{"formula": "Al2 Cu2 Hf2 Ni1 Rh1", "sg": "P4̄m2, No. 115", "case": "neutral hafnium antisite on the nickel site (Hf_Ni), supercell of 32 atoms", "xc": "r²SCAN", "mean density of states in a window of roughly ±0.4 eV centred on EF [states/eV per atom]": 0.580}
{"formula": "Re1 Se4 Te4 W3", "sg": "Imm2, No. 44", "xc": "LDA", "mean density of states in a window of roughly ±0.4 eV centred on EF [states/eV per atom]": 0.224}
{"formula": "Mo1 Nb1 W2", "sg": "F4̄3m, No. 216", "case": "rhenium atom occupying a tungsten lattice site (Re_W) (next to 4 Mo and 4 W), 1 in every 16 substituted", "xc": "r²SCAN", "mean density of states in a window of roughly ±0.4 eV centred on EF [states/eV per atom]": 0.438}
{"formula": "Bi2 Nb9 S16", "sg": "Cm, No. 8", "case": "middle one of the dopant pairs", "xc": "rMS-RPBEl", "mean density of states in a window of roughly ±0.4 eV centred on EF [states/eV per atom]": 0.505}
{"formula": "Au1 Cu1 Si1", "sg": "F4̄3m, No. 216", "case": "platinum atom occupying a copper lattice site (Pt_Cu), 1 in every 8 substituted", "xc": "HSE06", "mean density of states in a window of roughly ±0.4 eV centred on EF [states/eV per atom]": 0.318}
{"formula": "Sc2TiB6", "sg": "P-31m", "xc": "HSE06", "mean density of states in a window of roughly ±0.4 eV centred on EF [states/eV per atom]": 0.215}
{"formula": "Heusler FeCo₂Ge", "sg": "Fm3̄m, No. 225", "case": "lead atom occupying a germanium lattice site (Pb_Ge), 12.5% Pb doping", "xc": "WC", "mean density of states in a window of roughly ±0.4 eV centred on EF [states/eV per atom]": 1.119, "spin polarization ratio near the Fermi energy [%]": -64.82, "M_tot per cell [Bohr magnetons]": 43.21, "largest atomic spin magnetic moment [Bohr magnetons]": 2.809}
{"formula": "O12 W4 Zr1", "sg": "I4/mmm, No. 139", "case": "niobium atom occupying a tungsten lattice site (Nb_W), 1 in every 8 substituted", "xc": "GGA-PBEsol", "mean density of states in a window of roughly ±0.4 eV centred on EF [states/eV per atom]": 0.249}